DFT results

Crystal  Symmetry  Theory  Result
tetragonal LaO8Si2Ta  I-4  DFT (PBEsol)  directionally averaged hole effective mass (harmonic mean) 1.183 mₑ; isotropic shear modulus μ (Hill approximation) 66.73 GPa; Young's modulus E in the Hill approximation 181.2 GPa; C11 358.2 GPa; C12 189.6 GPa
tetragonal ordered Mg0.5Cd0.25Hg0.25Se  I-4  HISS+SOC  directionally averaged hole effective mass (harmonic mean) 0.381 mₑ; isotropic shear modulus μ (Hill approximation) 17.80 GPa; Young's modulus E in the Hill approximation 48.03 GPa; highest Γ-point phonon frequency of the simulation cell 293.6 1/cm; formation energy referenced to the I-42d phases of MgHgSe2 and MgCdSe2 0.310 meV/atom; Poisson's ratio ν_H in the Hill approximation 0.349
Rb4CdP2  R-3m  PBEsol+D3(BJ)  directionally averaged hole effective mass (harmonic mean) 1.687 mₑ
tetragonal AgCu2Se4V  P-42m  TM  directionally averaged hole effective mass (harmonic mean) 0.602 mₑ